compound; symmetry; system; functional; substitution energy [eV]
Ca5Ge3O; Fmmm; Co substituting for Ge (8-fold site), 1 in 12; r²SCAN; 2.61
V4InC2Sb; P-6m2; Ta substituting for V (site 2 of 2), 1 in 16; HSE; -0.03